Computed values

NaPd3H2 (Cmmm), r2SCAN structure, axes c < a < b | r²SCAN | specific Sharvin conductance, (001) plane 0.625 ×10¹⁵ S/m² | specific Sharvin conductance, (100) plane 0.371 ×10¹⁵ S/m² | specific Sharvin conductance, (010) plane 0.446 ×10¹⁵ S/m² | specific Sharvin conductance, (110) plane 0.375 ×10¹⁵ S/m² | specific Sharvin conductance, (101) plane 0.586 ×10¹⁵ S/m² | specific Sharvin conductance, (011) plane 0.604 ×10¹⁵ S/m²
Zr2Ga (I4/mcm), r2SCAN structure | HSE | specific Sharvin conductance, (001) plane 0.667 ×10¹⁵ S/m² | specific Sharvin conductance, (100) plane 0.504 ×10¹⁵ S/m² | specific Sharvin conductance, (110) plane 0.495 ×10¹⁵ S/m² | specific Sharvin conductance, (101) plane 0.678 ×10¹⁵ S/m² | specific Sharvin conductance, (111) plane 0.641 ×10¹⁵ S/m²
NbRh3 (P63/mmc) | r²SCAN (remark: not checked against measurements) | specific Sharvin conductance, (0001) plane 0.809 ×10¹⁵ S/m² | specific Sharvin conductance, (10-10) plane 0.739 ×10¹⁵ S/m² | specific Sharvin conductance, (11-20) plane 0.735 ×10¹⁵ S/m² | specific Sharvin conductance, (10-11) plane 0.862 ×10¹⁵ S/m² | orientation-averaged ballistic conductance per unit area 0.814 ×10¹⁵ S/m²
BaPt5 (P6/mmm), r2SCAN structure | HSE | specific Sharvin conductance, (0001) plane 0.619 ×10¹⁵ S/m² | specific Sharvin conductance, (10-10) plane 0.425 ×10¹⁵ S/m² | specific Sharvin conductance, (11-20) plane 0.434 ×10¹⁵ S/m² | specific Sharvin conductance, (10-11) plane 0.592 ×10¹⁵ S/m²